Compound  Case  Functional  Remark  Energy change on moving the solute from an interstitial site in bulk Si to the segregation site [eV]
interstitial As at the Σ5 (310)[001] symmetric tilt grain boundary in diamond-cubic Si  most stable interstitial site, charge 0, one solute atom per 0.94 nm²  r²SCAN  not checked against measurements  -1.54